First-principles data

Within r2SCAN molecular dynamics, the recoil ejection of Ge from the surface of pristine Si₀.₅Ge₀.₅(100) in the p(2×2) asymmetric-dimer configuration (kick 25° from the outward normal at a random open azimuth to the Ge atom, which has 2 Ge-Ge and 1 Ge-Si bonds to the surface and is outermost, 1.22 nm² cell at 0 K, one trajectory after a recoil of 6.7 eV) is found to have a kinetic energy of the Ge along the normal (at 13.9 fs) of 4.80 eV, a kinetic energy of the Ge along the normal (at 28.49 fs) of 3.41 eV, a kinetic energy of the Ge along the normal (at 49.69 fs) of 1.86 eV, a kinetic energy of the Ge along the normal (at 76.74 fs) of 0.98 eV, a kinetic energy of the Ge along the normal (at 108.53 fs) of 0.53 eV and a kinetic energy of the Ge along the normal (at 160.21 fs) of 0.27 eV.